First-principles data

With r2SCAN+rVV10, we obtain for a Fe atom occupying a Cu lattice site (Fe_Cu) in CuAu-ordered CuInS₂ (substitution level 1/8) a substitutional energy of 0.7 eV.
With r2SCAN+D3(BJ), we obtain for a H atom occupying an O lattice site (H_O) in AgNCO (space group P2₁/m) (substitution level 1/8) a substitutional energy of 1.4 eV.
With PBEsol, we obtain for Hg substituting for Cd (next to 3 S and 1 Se) in Mg3Cd3S2Se4 (space group P3m1) (1 in 12) a substitutional energy of 0.9 eV.
With r2SCAN+rVV10, we obtain for a Bi atom occupying a Se lattice site (Bi_Se) (site 1 of 3) in Be₂Zn₅S₄Se₃ (space group R3m) (substitution level 1/9) (remark: doubtful: it includes the strain energy of another functional's geometry) a substitutional energy of 3.7 eV.
With PET-OMAD-S (machine-learned potential), we obtain for an In atom occupying a Sn lattice site (In_Sn) in LaIr₂SnSb (space group Cmme) (substitution level 1/6) a substitutional energy of 0.3 eV.
Calculations on an Ir atom occupying a Rh lattice site (Ir_Rh) in Sc₄Rh₂CoZn (space group R-3m) (substitution level 1/8) with PET-OMat-S (machine-learned potential) yield a substitutional energy of -0.2 eV.
With PET-OMat-S (machine-learned potential), we obtain for Sc substituting for Zr (site 1 of 2) in Zr4TiC5 (space group C2/m) (1 in 12) a substitutional energy of 1.0 eV.
Calculations on O substituting for C (site 1 of 2) in TaNb2CN2 (space group P3m1) (1 in 8) with r2SCAN yield a substitutional energy of -2.4 eV.
Calculations on a Te atom occupying a Se lattice site (Te_Se) in NiAs-type TiSe (substitution level 1/18) with PET-OMAD-S (machine-learned potential) yield a substitutional energy of 1.3 eV.
Calculations on Co substituting for Pt in PtPdCuSn (space group I-4m2) (1 in 8) with SevenNet-0 (machine-learned potential) yield a substitutional energy of 1.0 eV.
With r2SCAN, we obtain for an Al atom occupying a Pb lattice site (Al_Pb) in Zr₅Pb₃Sb (space group P6₃/mcm) (substitution level 1/12) a substitutional energy of 0.0 eV.
With rVV10, we obtain for a Rh atom occupying a S lattice site (Rh_S) (site 2 of 3) in TiS₃ (space group P2₁/m) (substitution level 1/24) a substitutional energy of 1.7 eV.
With rev-vdW-DF2, we obtain for a Na atom occupying an Y lattice site (Na_Y) (site 1 of 2) in cubic Y₂O₃ (space group Ia-3) (substitution level 1/16) (remark: doubtful: it includes the strain energy of another functional's geometry) a substitutional energy of 9.1 eV.
With MACE-MPA-0 (machine-learned potential), we obtain for a Ni atom occupying a Fe lattice site (Ni_Fe) (next to 6 Al and 2 Ga) in Fe₄GaAl₃ (space group Pmmm) (substitution level 1/16) a substitutional energy of -0.8 eV.
With HSE06, we obtain for a Fe atom occupying a Cu lattice site (Fe_Cu) (site 3 of 3) in Mg₃IrCu₂ (space group P-3m1) (substitution level 1/12) a substitutional energy of 0.7 eV.
With LDA, we obtain for an In atom occupying an Al lattice site (In_Al) in Ca₃Al₂Si₂ (space group C2/m) (substitution level 1/10) (remark: doubtful: it includes the strain energy of another functional's geometry) a substitutional energy of 0.0 eV.
Calculations on a W atom occupying a Sc lattice site (W_Sc) (next to 2 As and 3 S) in Sc₈As₄S₃ (space group C2/m) (substitution level 1/16) with MS-PBEl (remark: doubtful: it includes the strain energy of another functional's geometry) yield a substitutional energy of 4.9 eV.
With r2SCAN+rVV10, we obtain for an As atom occupying an Al lattice site (As_Al) in RuAl₂ (space group I4/mmm) (substitution level 1/18) (remark: doubtful: it includes the strain energy of another functional's geometry) a substitutional energy of 1.6 eV.
With r2SCAN, we obtain for a Sr atom occupying a La lattice site (Sr_La) (site 2 of 2) in La₃Y₁₂Sc (space group P4/mmm) (substitution level 1/6) (remark: doubtful: it includes the strain energy of another functional's geometry) a substitutional energy of 0.7 eV.
With PBEsol, we obtain for Zn substituting for Tl (next to 3 F and 3 O) in Tl3TeO3F3 (space group R3) (1 in 9) a substitutional energy of 0.0 eV.
With mBEEF, we obtain for a La atom occupying a Ca lattice site (La_Ca) in CaAu₂Al (space group P6₃/mmc) (substitution level 1/8) a substitutional energy of -0.3 eV.
Calculations on a B atom occupying a C lattice site (B_C) (next to 3 Ta and 3 V) in TaNbVC₂ (space group R3m) (substitution level 1/14) with HSE06 yield a substitutional energy of -0.1 eV.
With PBEsol, we obtain for a vanadium atom occupying a Mo lattice site in CaMo₂O₄ (space group Imma) (substitution level 1/8) (remark: doubtful: the cell isn't fully relaxed) a substitutional energy of -1.9 eV.
With r2SCAN+SOC, we obtain for an Al atom occupying a Ge lattice site (Al_Ge) in Hf₂Ge (space group I4/mcm) (substitution level 1/8) (remark: doubtful: it includes the strain energy of another functional's geometry) a substitutional energy of 1.0 eV.
Calculations on a Pb atom occupying a P lattice site (Pb_P) in ZrP₂S₆ (space group P4₂/m) (substitution level 1/8) with BLYP (remark: doubtful: it includes the strain energy of another functional's geometry) yield a substitutional energy of 1.9 eV.
With MACE-MPA-0 (machine-learned potential), we obtain for a Mg atom occupying an Au lattice site (Mg_Au) in K₃Au₃As₂ (space group R-3m) (substitution level 1/12) a substitutional energy of -0.3 eV.
With LDA, we obtain for P substituting for O (next to 3 Mg and 1 Zn) in MgZnO2 (space group Pmc21) (1 in 16) (remark: doubtful: it includes the strain energy of another functional's geometry) a substitutional energy of 7.7 eV.
With HSE06, we obtain for Ge substituting for Al in TiCu2Al (space group Fm-3m) (1 in 8) a substitutional energy of 0.7 eV.
Calculations on a Bi atom occupying a Sb lattice site (Bi_Sb) in CuSbF₆ (space group Fm-3m) (substitution level 1/4) with PET-OMat-S (machine-learned potential) yield a substitutional energy of -0.2 eV.
With PBEsol, we obtain for an I atom occupying a Se lattice site (I_Se) (7-fold site) in Rb₂SrSn₂Se₄ (space group C2/m) (substitution level 1/12) a substitutional energy of 0.5 eV.
Calculations on B substituting for Zn in Ba2CuZnO4 (space group P4/mmm) (1 in 4) with HSE06 yield a substitutional energy of -2.7 eV.
With HSE06, we obtain for Ge substituting for Ga in MgLaPd2Ga (space group I-4m2) (1 in 5) a substitutional energy of 0.1 eV.